LAK on r2SCAN geometries gives an O atom (bonded to 2 In and 1 Ga; 3.99 Å from the defect) at interstitial H (charge +1; as a hydroxyl; nearest metals In at 2.4 Å, In at 2.6 Å, In at 2.7 Å, Zn at 2.7 Å and In at 3.1 Å) in amorphous In-Ga-Zn oxide (In:Ga:Zn = 4:1:1) (remark: such values missed their lab check; a learned potential made the glass) a quadrupole coupling C_Q of ¹⁷O of 4.05 MHz. LAK on r2SCAN geometries gives an O atom (bonded to 1 In, 1 Ga and 1 Zn; 3.40 Å from the defect) at an O vacancy holding one H (charge +1; as H on metal; the missing O was bonded to 1 In, 2 Ga and 1 Zn; nearest metals Zn at 2.0 Å, Ga at 2.2 Å, In at 2.3 Å, Zn at 3.3 Å and Ga at 3.4 Å) in InGaZnO4 in the amorphous state (remark: such values missed their lab check; a learned potential made the glass; includes a lasting rearrangement of the glass; the sign means little, as η is near 1) a quadrupole coupling C_Q of ¹⁷O of 3.77 MHz. r2SCAN with semicore states gives an O atom (bonded to 3 In and 1 Ga at 1.88 to 2.41 Å) in amorphous oxide with a metal composition of In:Ga:Zn = 5:1:3 (pristine structure from quench run 1) (remark: such values missed their lab check; a learned potential made the glass) a quadrupole coupling C_Q of ¹⁷O of 3.51 MHz. r²SCAN predicts that an O atom (bonded to 2 In and 1 Ga; 2.76 Å from the defect) at an O vacancy holding one H (charge -1; as H on metal; the missing O was bonded to 3 In and 1 Ga; nearest metals In at 1.8 Å, In at 2.4 Å, Ga at 2.6 Å, In at 3.5 Å and In at 3.6 Å) in amorphous oxide with a metal composition of In:Ga:Zn = 2:1:1 (remark: such values missed their lab check; a learned potential made the glass; it may ionize in a larger cell; metals trap two of the electrons, and in HSE06 such forms are almost never as stable as charge +1; includes a lasting rearrangement of the glass) has a quadrupole coupling C_Q of ¹⁷O of 4.47 MHz and a field-gradient asymmetry η of 0.65. r²SCAN predicts that an O atom (bonded to 2 In and 1 Zn; 3.34 Å from the defect) at interstitial H (charge +1; as a hydroxyl; nearest metals Zn at 2.5 Å, Zn at 2.5 Å, In at 2.8 Å, In at 2.9 Å and In at 3.1 Å) in In-Zn-O in the amorphous phase (In:Zn at. ratio 1:1) (remark: such values missed their lab check; a learned potential made the glass) has a quadrupole coupling C_Q of ¹⁷O of 4.34 MHz and a field-gradient asymmetry η of 0.62. r²SCAN gives an O atom (bonded to 4 In; 3.00 Å from the defect) at an O vacancy holding one H (charge +1; as H on metal; the missing O was bonded to 3 In; nearest metals In at 2.0 Å, In at 2.3 Å, In at 2.4 Å, In at 3.1 Å and In at 3.6 Å) in amorphous oxide with a metal composition of In:Ga:Zn = 10:1:1 (remark: such values missed their lab check; a learned potential made the glass) a quadrupole coupling C_Q of ¹⁷O of 3.53 MHz and a field-gradient asymmetry η of 0.60. r²SCAN gives an O atom (bonded to 2 In and 2 Ga; 3.62 Å from the defect) at interstitial H (charge +1; as a hydroxyl; nearest metals Ga at 2.3 Å, In at 2.5 Å, Ga at 2.7 Å, Ga at 2.8 Å and In at 3.1 Å) in In-Ga-O in the amorphous phase (In:Ga at. ratio 1:2) (remark: such values missed their lab check; a learned potential made the glass) a quadrupole coupling C_Q of ¹⁷O of 2.57 MHz and a field-gradient asymmetry η of 0.76. r²SCAN gives an O atom (bonded to 3 In and 1 Ga at 1.83 to 2.38 Å) in amorphous In-Ga oxide (In:Ga = 3:1) (defect-free, quenched sample 2) (remark: such values missed their lab check; a learned potential made the glass) a quadrupole coupling C_Q of ¹⁷O of -2.55 MHz and a field-gradient asymmetry η of 0.42. r²SCAN gives an O atom (bonded to 1 In, 1 Ga and 1 Zn; to 1 In, 1 Ga and 2 Zn without the defect; 3.61 Å from the defect) at an O vacancy holding one H (charge -1; as H on metal; the missing O was bonded to 1 In, 1 Ga and 1 Zn; nearest metals In at 2.0 Å, Zn at 2.1 Å, Ga at 2.6 Å, Ga at 3.2 Å and Zn at 3.5 Å) in amorphous In-Ga-Zn oxide (In:Ga:Zn = 1:2:1) (remark: such values missed their lab check; a learned potential made the glass; metals trap two of the electrons, and in HSE06 such forms are almost never as stable as charge +1; includes a lasting rearrangement of the glass) a quadrupole coupling C_Q of ¹⁷O of 2.52 MHz and a field-gradient asymmetry η of 0.14. LAK on r2SCAN geometries predicts that an O atom (bonded to 3 In and 1 Ga; 3.68 Å from the defect) at an O vacancy (charge +2; the missing O was bonded to 3 In; nearest metals In at 2.6 Å, In at 2.6 Å, In at 2.7 Å, In at 3.1 Å and In at 3.5 Å) in amorphous In-Ga-Zn oxide (In:Ga:Zn = 3:1:1) (remark: such values missed their lab check; a learned potential made the glass; the sign means little, as η is near 1) has a quadrupole coupling C_Q of ¹⁷O of 1.39 MHz. HSE06 on r2SCAN geometries gives an O atom (neighbours In at 2.08 Å (which has 5 O), In at 2.09 Å (5 O), In at 2.14 Å (6 O); 2.43 Å from the defect) at an O vacancy holding one H (charge +1; as H on metal; the missing O was bonded to 3 In and 1 Ga; nearest metals Ga at 1.9 Å, In at 2.2 Å, In at 2.5 Å, In at 2.8 Å and In at 3.2 Å) in amorphous In-Ga oxide (In:Ga = 1:1) (remark: such values missed their lab check; a learned potential made the glass) a quadrupole coupling C_Q of ¹⁷O of 5.22 MHz and a field-gradient asymmetry η of 0.54. r²SCAN predicts that an O atom (bonded to 1 In, 1 Ga and 1 Zn; to 1 In, 1 Ga and 2 Zn without the defect; 3.86 Å from the defect) at interstitial H (charge -1; as a hydroxyl; nearest metals Zn at 2.4 Å, Zn at 2.5 Å, Zn at 2.6 Å, Ga at 2.6 Å and Zn at 3.0 Å) in amorphous oxide with a metal composition of In:Ga:Zn = 1:3:6 (remark: such values missed their lab check; a learned potential made the glass; metals trap two of the electrons, and in HSE06 such forms are almost never as stable as charge +1; includes a lasting rearrangement of the glass) has a quadrupole coupling C_Q of ¹⁷O of -3.73 MHz and a field-gradient asymmetry η of 0.28. r²SCAN gives an O atom (bonded to 2 In and 2 Ga; 3.80 Å from the defect) at interstitial H (charge -1; as a hydroxyl; nearest metals Ga at 2.3 Å, In at 2.6 Å, Ga at 2.7 Å, In at 3.0 Å and Ga at 3.5 Å) in In-Ga-O in the amorphous phase (In:Ga at. ratio 2:1) (remark: such values missed their lab check; a learned potential made the glass; it may ionize in a larger cell; metals trap two of the electrons, and in HSE06 such forms are almost never as stable as charge +1; includes a lasting rearrangement of the glass) a quadrupole coupling C_Q of ¹⁷O of -2.02 MHz and a field-gradient asymmetry η of 0.49. LAK on r2SCAN geometries predicts that an O atom (bonded to 1 Ga and 3 Zn at 1.93 to 2.17 Å) in Ga-Zn-O in the amorphous phase (Ga:Zn at. ratio 1:5) (pristine structure from quench run 1) (remark: such values missed their lab check; a learned potential made the glass) has a quadrupole coupling C_Q of ¹⁷O of 2.86 MHz. r²SCAN predicts that an O atom (bonded to 2 Ga and 1 Zn; 2.70 Å from the defect) at an O vacancy holding two H (charge +2; as one H on metal and a hydroxyl; the missing O was bonded to 3 Ga; nearest metals Ga at 1.6 Å, Ga at 2.0 Å, Ga at 2.7 Å, Ga at 3.4 Å and Ga at 3.4 Å) in Ga-Zn-O in the amorphous phase (Ga:Zn at. ratio 2:1) (remark: such values missed their lab check; a learned potential made the glass; includes a lasting rearrangement of the glass) has a quadrupole coupling C_Q of ¹⁷O of 5.24 MHz and a field-gradient asymmetry η of 0.76. r²SCAN predicts that an O atom (bonded to 4 Zn; 3.91 Å from the defect) at interstitial H (charge +1; as a hydroxyl; nearest metals Zn at 2.4 Å, Zn at 2.4 Å, Zn at 2.5 Å, Zn at 2.9 Å and Zn at 2.9 Å) in In-Zn-O in the amorphous phase (In:Zn at. ratio 1:3) (remark: such values missed their lab check; a learned potential made the glass) has a quadrupole coupling C_Q of ¹⁷O of 2.25 MHz and a field-gradient asymmetry η of 0.47.